Simulation summary

We ran r²SCAN on the neutral P_Sb defect in tetragonal Ca2Sc2Sb2P (I4/mmm, tetragonal) (35-atom cell) and found that its D(E) averaged from about 0.4 eV below to about 0.4 eV above EF is 0.573 states/eV per atom.

When the neutral Ru_Co defect (14-fold site) in tetragonal Ru2Co3Al5 (P4/mmm, tetragonal) (40-atom cell) is calculated with r²SCAN (remark: doubtful), the D(E) averaged from about 0.4 eV below to about 0.4 eV above EF is 0.451 states/eV per atom.

When the Pt_Ni defect in L12 Ni3Fe (1 in 24) is calculated with BEEF-vdW, the D(E) averaged from about 0.4 eV below to about 0.4 eV above EF is 0.875 states/eV per atom, the spin polarisation in the vicinity of the Fermi level is -63.29 %, the net spin magnetization integrated over the cell is 37.45 Bohr magnetons and the highest spin magnetic moment among all atomic sites is 2.873 Bohr magnetons.

We ran HSE12 on Ag substituting for Ni in YbNi2Si2 (I4/mmm) (1 in 10) and found that its D(E) averaged from about 0.4 eV below to about 0.4 eV above EF is 0.436 states/eV per atom.

When the neutral Fe_Pt defect (site 3 of 5) in tetragonal TaFePt14 (P4/mmm, tetragonal) (32-atom cell) is calculated with r2SCAN+rVV10, the D(E) averaged from about 0.4 eV below to about 0.4 eV above EF is 0.902 states/eV per atom, the spin polarisation in the vicinity of the Fermi level is -4.13 %, the net spin magnetization integrated over the cell is 14.65 Bohr magnetons and the highest spin magnetic moment among all atomic sites is 3.592 Bohr magnetons.

We ran r²SCAN on the neutral V_W defect in rhombohedral ZnWF6 (R-3, rhombohedral) (32-atom cell) and found that its D(E) averaged from about 0.4 eV below to about 0.4 eV above EF is 0.572 states/eV per atom.

When the neutral V_P defect in hexagonal ordered ScP0.5As0.5 (P63/mmc, hexagonal) (32-atom cell) is calculated with BEEF-vdW, the D(E) averaged from about 0.4 eV below to about 0.4 eV above EF is 0.317 states/eV per atom.

We ran HSE on a neutral Mg vacancy (6-fold site) in Mg3Ni4P4 (C2/m) (33-atom cell) and found that its D(E) averaged from about 0.4 eV below to about 0.4 eV above EF is 0.292 states/eV per atom.

When trigonal Ti6Pb2O (P-3m1, trigonal) is calculated with GGA-PBEsol, the D(E) averaged from about 0.4 eV below to about 0.4 eV above EF is 1.050 states/eV per atom.

When the Nb_Ti defect in cubic TiTaWAl (F-43m, cubic) (1 in 8) is calculated with GGA-PBEsol (remark: doubtful), the D(E) averaged from about 0.4 eV below to about 0.4 eV above EF is 0.761 states/eV per atom.

When Cr substituting for Al in Pt3Al (I4/mcm) (1 in 8) is calculated with r2SCAN+rVV10, the D(E) averaged from about 0.4 eV below to about 0.4 eV above EF is 0.624 states/eV per atom, the spin polarisation in the vicinity of the Fermi level is 15.54 % and the highest spin magnetic moment among all atomic sites is 2.981 Bohr magnetons.

When Cd substituting for Mn (next to 4 Nb and 4 Ti) in Ti3NbMn4 (Pmmm) (12.5% Cd) is calculated with r²SCAN, the D(E) averaged from about 0.4 eV below to about 0.4 eV above EF is 0.722 states/eV per atom, the spin polarisation in the vicinity of the Fermi level is -45.26 % and the highest spin magnetic moment among all atomic sites is 1.425 Bohr magnetons.

We ran rev-vdW-DF2 on a neutral Ge vacancy in IrGe2 (Fm-3m) (24-atom cell) and found that its D(E) averaged from about 0.4 eV below to about 0.4 eV above EF is 0.547 states/eV per atom.

When the Ga_Cu defect in tetragonal CaCuO2 (P4/mmm, tetragonal) (1 in 8) is calculated with BEEF-vdW, the D(E) averaged from about 0.4 eV below to about 0.4 eV above EF is 0.161 states/eV per atom.

We ran r2SCAN+SOC on monoclinic Pt4Pd3Al (C2/m, monoclinic) and found that its D(E) averaged from about 0.4 eV below to about 0.4 eV above EF is 0.900 states/eV per atom.

When monoclinic Si8C5Ge3 (Cm, monoclinic) is calculated with DFT-LDA, the D(E) averaged from about 0.4 eV below to about 0.4 eV above EF is 0.120 states/eV per atom.